Computed values

compound & space group & case & theory & remark & result \\
\hline
m-zirconium oxide & - & Sn-vacancy pair (SnZr–VZr), lowest-energy state along the hop path & hybrid DFT (HSE06) & a rival form or path lies close; not checked against measurements & algebraically smallest eigenvalue of P$_{ij}$, the elastic dipole tensor, in the -4 charge state with E$_{F}$ at the valence-band edge (positive if the crystal expands) 0.2 eV; elastic dipole tensor, middle principal component, q = -4, E$_{F}$ at VBM, positive if the defect expands the lattice 7.7 eV; highest elastic dipole principal value for the defect with charge -4, Fermi level at the top of the valence band (expansion positive) 21.5 eV \\
aluminium nitride (AlN) & - & Sc-vacancy pair (ScAl–VAl), lowest-energy state along the hop path & hybrid DFT (HSE06) & a rival form or path lies close; not checked against measurements & algebraically smallest eigenvalue of P$_{ij}$, the elastic dipole tensor, in the -3 charge state with E$_{F}$ at the valence-band edge (positive if the crystal expands) -14.6 eV; elastic dipole tensor, middle principal component, q = -3, E$_{F}$ at VBM, positive if the defect expands the lattice 33.6 eV; highest elastic dipole principal value for the defect with charge -3, Fermi level at the top of the valence band (expansion positive) 36.0 eV \\
diamond (carbon) & - & As-vacancy complex (AsC–VC), lowest-energy state along the hop path & DFT (PBEsol) & depends on the cell's size; a rival form or path lies close; the same calculation in r2SCAN missed its lab check & algebraically smallest eigenvalue of P$_{ij}$, the elastic dipole tensor, in the -1 charge state with E$_{F}$ at the valence-band edge (positive if the crystal expands) -18.4 eV; elastic dipole tensor, middle principal component, q = -1, E$_{F}$ at VBM, positive if the defect expands the lattice 30.2 eV; highest elastic dipole principal value for the defect with charge -1, Fermi level at the top of the valence band (expansion positive) 30.2 eV \\
rutile stannic oxide & P4$_{2}$/mnm & F interstitial defect ($\mathrm{F_{i}}$), lowest-energy state along the hop path & hybrid DFT (HSE06) & a rival form or path lies close; not checked against measurements & algebraically smallest eigenvalue of P$_{ij}$, the elastic dipole tensor, in the +1 charge state with E$_{F}$ at the valence-band edge (positive if the crystal expands) 6.4 eV; elastic dipole tensor, middle principal component, q = +1, E$_{F}$ at VBM, positive if the defect expands the lattice 6.6 eV; highest elastic dipole principal value for the defect with charge +1, Fermi level at the top of the valence band (expansion positive) 16.5 eV \\
c-boron nitride & - & Si atom occupying a B lattice site (SiB), ground-state structure at each charge state q & DFT (r2SCAN) & not checked against measurements & algebraically smallest eigenvalue of P$_{ij}$, the elastic dipole tensor, in the -1 charge state with E$_{F}$ at the valence-band edge (positive if the crystal expands) 15.1 eV; elastic dipole tensor, middle principal component, q = -1, E$_{F}$ at VBM, positive if the defect expands the lattice 28.6 eV; highest elastic dipole principal value for the defect with charge -1, Fermi level at the top of the valence band (expansion positive) 32.6 eV \\
4H-SiC & P63mc & Cl on C's site, in its lowest form at each charge & DD-r2SCAN & not checked against measurements & algebraically smallest eigenvalue of P$_{ij}$, the elastic dipole tensor, in the +3 charge state with E$_{F}$ at the valence-band edge (positive if the crystal expands) 4.7 eV; elastic dipole tensor, middle principal component, q = +3, E$_{F}$ at VBM, positive if the defect expands the lattice 19.7 eV; highest elastic dipole principal value for the defect with charge +3, Fermi level at the top of the valence band (expansion positive) 19.7 eV \\
fluorite-type CoSi2 & Fm-3m & Ti on Co's site & RPBE & not checked against measurements & P$_{min}$, lowest principal value of the elastic dipole tensor P$_{ij}$ (P > 0 for expansion) 1.3 eV; middle principal value of the elastic dipole tensor P$_{ij}$ (positive = expands the crystal) 17.2 eV; largest eigenvalue of the defect force-dipole tensor (positive when the defect expands the lattice) 17.2 eV \\
indium(III) phosphide (InP) & - & B-vacancy pair (BIn–VIn), lowest-energy state along the hop path & DFT (r2SCAN) & this method missed its lab check & algebraically smallest eigenvalue of P$_{ij}$, the elastic dipole tensor, in the -3 charge state with E$_{F}$ at the valence-band edge (positive if the crystal expands) -24.9 eV; elastic dipole tensor, middle principal component, q = -3, E$_{F}$ at VBM, positive if the defect expands the lattice -23.8 eV; highest elastic dipole principal value for the defect with charge -3, Fermi level at the top of the valence band (expansion positive) -20.2 eV \\
β-Ga2O3 & C2/m & C on O's site next to a vacancy of O, in its lowest form at each charge & hybrid DFT (HSE06) & not checked against measurements & minimum principal component of the elastic dipole tensor for q = 0 (positive = expansive) 10.0 eV; P$_{2}$ (q = 0), elastic dipole tensor eigenvalue with P$_{1}$ ≤ P$_{2}$ ≤ P$_{3}$ (positive for expansion) 10.5 eV; largest principal value of the elastic dipole tensor in charge state 0 (positive for lattice expansion) 13.7 eV \\
hafnium zirconate (HfZrO$_{4}$) & Pc & O-O pair ($\mathrm{O_{i}}$–$\mathrm{O_{i}}$), ordered alloy, lowest-energy configuration for each charge state & DFT (r2SCAN) & not checked against measurements & minimum principal component of the elastic dipole tensor for q = 0 (positive = expansive) 11.4 eV; P$_{2}$ (q = 0), elastic dipole tensor eigenvalue with P$_{1}$ ≤ P$_{2}$ ≤ P$_{3}$ (positive for expansion) 11.9 eV; largest principal value of the elastic dipole tensor in charge state 0 (positive for lattice expansion) 25.6 eV \\
low quartz (silicon dioxide) & - & F atom occupying an O lattice site (FO), ground-state structure at each charge state q & hybrid DFT (HSE06) & not checked against measurements & algebraically smallest eigenvalue of P$_{ij}$, the elastic dipole tensor, in the -1 charge state with E$_{F}$ at the valence-band edge (positive if the crystal expands) -3.6 eV; elastic dipole tensor, middle principal component, q = -1, E$_{F}$ at VBM, positive if the defect expands the lattice -0.9 eV; highest elastic dipole principal value for the defect with charge -1, Fermi level at the top of the valence band (expansion positive) 2.9 eV \\
gallium(III) arsenide (GaAs) & - & vacancy-H pair ($\mathrm{Vac_{As}}$–$\mathrm{H_{i}}$), ground-state structure at each charge state q & DFT (r2SCAN) & - & algebraically smallest eigenvalue of P$_{ij}$, the elastic dipole tensor, in the +2 charge state with E$_{F}$ at the valence-band edge (positive if the crystal expands) 4.7 eV; elastic dipole tensor, middle principal component, q = +2, E$_{F}$ at VBM, positive if the defect expands the lattice 5.9 eV; highest elastic dipole principal value for the defect with charge +2, Fermi level at the top of the valence band (expansion positive) 5.9 eV \\
HfO2 & Pca21 & vacancy of O, in its lowest form at each charge & DFT (r2SCAN) & not checked against measurements & minimum principal component of the elastic dipole tensor for q = 0 (positive = expansive) -4.9 eV; P$_{2}$ (q = 0), elastic dipole tensor eigenvalue with P$_{1}$ ≤ P$_{2}$ ≤ P$_{3}$ (positive for expansion) -2.8 eV; largest principal value of the elastic dipole tensor in charge state 0 (positive for lattice expansion) -0.8 eV \\
zinc-blende GaP & F-43m & Li on Ga's site, in its lowest form at each charge & DFT (r2SCAN) & not checked against measurements & algebraically smallest eigenvalue of P$_{ij}$, the elastic dipole tensor, in the -1 charge state with E$_{F}$ at the valence-band edge (positive if the crystal expands) -3.9 eV; elastic dipole tensor, middle principal component, q = -1, E$_{F}$ at VBM, positive if the defect expands the lattice 2.4 eV; highest elastic dipole principal value for the defect with charge -1, Fermi level at the top of the valence band (expansion positive) 2.4 eV \\
hexagonal lanthanum(III) oxide & P$\bar{3}$m1 & F-Si pair (FO–SiLa), ground-state structure at each charge state q & DD-r2SCAN & not checked against measurements & algebraically smallest eigenvalue of P$_{ij}$, the elastic dipole tensor, in the +2 charge state with E$_{F}$ at the valence-band edge (positive if the crystal expands) -12.4 eV; elastic dipole tensor, middle principal component, q = +2, E$_{F}$ at VBM, positive if the defect expands the lattice -9.2 eV; highest elastic dipole principal value for the defect with charge +2, Fermi level at the top of the valence band (expansion positive) 5.0 eV \\
zinc(II) oxide (ZnO) & - & Ag interstitial defect ($\mathrm{Ag_{i}}$), lowest-energy state along the hop path & DFT (r2SCAN) & a rival form or path lies close; not checked against measurements & algebraically smallest eigenvalue of P$_{ij}$, the elastic dipole tensor, in the +1 charge state with E$_{F}$ at the valence-band edge (positive if the crystal expands) 17.1 eV; elastic dipole tensor, middle principal component, q = +1, E$_{F}$ at VBM, positive if the defect expands the lattice 17.3 eV; highest elastic dipole principal value for the defect with charge +1, Fermi level at the top of the valence band (expansion positive) 19.1 eV \\